1. rock-salt zirconium mononitride in Fm-3m, Mn_{Zr} defect: RPBE (remark: not checked against measurements) relaxation volume -1.9 Å³, local moment on the solute 4.0 μB, change in the total moment from the defect 4.1 μB, slope of the formation energy with tensile biaxial strain in the (001) plane 44 meV/%, slope of the formation energy with tensile strain under uniaxial stress along [100] 18 meV/%
2. Pd_5 cluster on an h-BN monolayer, most stable structure located, not reacted with the substrate: r2SCAN+rVV10 (remark: this method missed its lab check; a much lower form may have been missed; this method wrongly makes the bulk metal magnetic) energy per atom relative to the bulk metal 2.02 eV
3. CH3C(C)CH3* → CH3C(C)CH2* + H* on Ni(111): rev-vdW-DF2 (remark: this method missed its lab check) activation barrier from the adsorbed reactant 0.80 eV
4. fluorinated m-HfO2(001) with 7.6 bridging F/nm², surface Hf atom (bonded to 4 O and 2 F, and to Cl of the adsorbate; 1.0 Å below the adsorbate-free surface's top heavy atom) beside intact adsorbed MoO2Cl2, surface coverage 0.95 nm⁻²: PBEsol ΔSCF on r2SCAN+rVV10 geometries (remark: its lab check passed, but had no case like this; one of several forms of this termination; the surface is metastable, as it has a lower form; partly dissociated, with a bond stretched by over 18%; its calibration, in a metal, may not carry over; less sure for a transition metal in a compound) core-level Hf 4f7/2 binding energy (from the vacuum level of the adsorbate-free surface, calibrated to one measured line) 22.71 eV
5. ordered InAs0.25P0.75 in P-43m, Cu_{i} defect, chemically ordered alloy, growth conditions giving the lowest formation energy, Δμ(Cu) = 0 eV with respect to elemental Cu: r2SCAN+rVV10 with HSE06 band edges + a hydrogenic model with r2SCAN's band mass (remark: a lower state may be missing; not checked against measurements) formation energy with Fermi level at valence band top (charge 0) 1.53 eV
6. the gas-phase dissociation GaH(OMe) → Ga(OMe) + H: ωB97M-V//ωB97X-D3(BJ) (remark: not checked against measurements) bond dissociation energy at 0 K 0.99 eV
7. aniline adsorbed on hydroxylated bixbyite In2O3(111), with 3.4 bridging OH per nm², coverage 0.56 per nm², intact: HSE06-D3//r2SCAN+rVV10 (remark: not checked against measurements; a bond of the surface opens) adsorption energy (negative if bound) -1.77 eV
8. gaseous IrCp(C2Me2)(CO), name: (2-butyne)(carbonyl)(cyclopentadienyl)iridium: ωB97X-D3(BJ) zero-point energy 4.924 eV
9. transition structure for MoO(OH)2I2 formation by gas-phase addition of H2O to MoO2I2, via the spin-singlet route: ωB97X-D3(BJ) magnitude of the imaginary frequency 1447 cm-1, total Hirshfeld charge on the first reactant's atoms -0.01 e
10. initially bare Si(100), with buckled dimers (p(2×2)), then modified (added HCl: 5.1 per nm²), recoil ejection of Cl from the surface, kick along the outward normal to the Cl atom, which has 1 Cl-Si bond to the surface and is outermost, 1.18 nm² cell at 0 K, one trajectory after a recoil of 5.14 eV: r2SCAN molecular dynamics gain in potential energy (at 10.11 fs) 0.95 eV, gain in potential energy (at 22.4 fs) 2.11 eV, gain in potential energy (at 35.6 fs) 2.96 eV, gain in potential energy (at 55.4 fs) 3.79 eV, gain in potential energy (at 79.6 fs) 4.23 eV
11. amorphous InGaZnO4 (cooled at 270 K/ps), O atom (bonded to 1 In and 3 Zn at 1.93 to 2.34 Å), defect-free, quenched sample 6: r2SCAN meta-GGA (remark: such values missed their lab check; a learned potential made the glass) quadrupole coupling C_Q of ¹⁷O 2.70 MHz, field-gradient asymmetry η 0.36
12. gaseous GaMe3(CO)⁺, doublet, cation of: carbonyltrimethylgallium: ωB97X-D3(BJ) highest Hirshfeld spin population on one methyl ligand 0.74, Hirshfeld spin population on the carbonyl ligand 0.01